Calculated properties

Crystal  Symmetry  Method  Result
Ga1 Pd4 Sc5  P4/mmm, tetragonal  r2SCAN  unscreened Drude plasma frequency ħω_p 5.17 eV; smallest principal Drude plasma energy ħω_p 4.21 eV; lowest plasmon excitation energy 11.52 eV; −ε1/ε2 at 633 nm 0.55; solar energy absorption of an opaque layer 40 %; light transmittance τv of a 10 nm layer 48 %
Cu1 Dy2 Ge6  Amm2, orthorhombic  r2SCAN  unscreened Drude plasma frequency ħω_p 3.96 eV; smallest principal Drude plasma energy ħω_p 2.89 eV; lowest plasmon excitation energy 16.09 eV; −ε1/ε2 at 633 nm 0.23; solar energy absorption of an opaque layer 36 %; light transmittance τv of a 10 nm layer 21 %
Ti5VZn2  I4/mmm  r2SCAN  unscreened Drude plasma frequency ħω_p 3.81 eV; smallest principal Drude plasma energy ħω_p 2.69 eV; lowest plasmon excitation energy 15.90 eV; solar energy absorption of an opaque layer 43 %; light transmittance τv of a 10 nm layer 23 %; width of the hyperbolic region 0.00 eV
Pd3 Zn1 Zr2  P4mm, tetragonal  r2SCAN  unscreened Drude plasma frequency ħω_p 3.53 eV; smallest principal Drude plasma energy ħω_p 2.86 eV; lowest plasmon excitation energy 11.57 eV; solar energy absorption of an opaque layer 51 %; light transmittance τv of a 10 nm layer 25 %; width of the hyperbolic region 0.00 eV
Au1 C1 Ti1 Zr2  P4/mmm, tetragonal  r2SCAN  unscreened Drude plasma frequency ħω_p 2.97 eV; smallest principal Drude plasma energy ħω_p 2.90 eV; lowest plasmon excitation energy 15.59 eV; solar energy absorption of an opaque layer 51 %; light transmittance τv of a 10 nm layer 23 %; width of the hyperbolic region 0.00 eV
As3 La2 Sr1  P-3m1, trigonal  r2SCAN+rVV10  unscreened Drude plasma frequency ħω_p 2.63 eV; smallest principal Drude plasma energy ħω_p 2.14 eV; lowest plasmon excitation energy 10.49 eV; solar energy absorption of an opaque layer 66 %; light transmittance τv of a 10 nm layer 63 %; width of the hyperbolic region 0.00 eV
Au1 Ru2 Zn9  P4/mmm, tetragonal  r2SCAN  unscreened Drude plasma frequency ħω_p 4.60 eV; smallest principal Drude plasma energy ħω_p 3.72 eV; lowest plasmon excitation energy 14.65 eV; −ε1/ε2 at 633 nm 0.41; solar energy absorption of an opaque layer 38 %; light transmittance τv of a 10 nm layer 25 %
Ta4NbGeB2  I4/mcm  r2SCAN  unscreened Drude plasma frequency ħω_p 3.48 eV; smallest principal Drude plasma energy ħω_p 3.37 eV; lowest plasmon excitation energy 22.03 eV; solar energy absorption of an opaque layer 46 %; light transmittance τv of a 10 nm layer 23 %; width of the hyperbolic region 0.00 eV
Cr1 Mn2 O6  P-31m, trigonal  r2SCAN+U  unscreened Drude plasma frequency ħω_p 1.60 eV; smallest principal Drude plasma energy ħω_p 1.43 eV; lowest plasmon excitation energy 9.51 eV; solar energy absorption of an opaque layer 74 %; light transmittance τv of a 10 nm layer 71 %; width of the hyperbolic region 0.13 eV
Nb5GaGe2  I4/mcm  r2SCAN  unscreened Drude plasma frequency ħω_p 2.55 eV; lowest plasmon excitation energy 19.66 eV; solar energy absorption of an opaque layer 44 %; light transmittance τv of a 10 nm layer 22 %; width of the hyperbolic region 0.00 eV; interband ε2 averaged over 800–2500 nm 42
Zr3Ru3SiP2  P-62m  r2SCAN  unscreened Drude plasma frequency ħω_p 3.41 eV; smallest principal Drude plasma energy ħω_p 2.57 eV; lowest plasmon excitation energy 20.83 eV; solar energy absorption of an opaque layer 47 %; light transmittance τv of a 10 nm layer 17 %; width of the hyperbolic region 0.00 eV
Cu6Au5Sb  Immm  r2SCAN  unscreened Drude plasma frequency ħω_p 6.05 eV; smallest principal Drude plasma energy ħω_p 5.73 eV; −ε1/ε2 at 633 nm 1.1; solar energy absorption of an opaque layer 25 %; light transmittance τv of a 10 nm layer 32 %; width of the hyperbolic region 0.00 eV